Within r2SCAN+U, Sr5Co3F19 in Cc is found to have a volume of 13.6 Å³ per atom.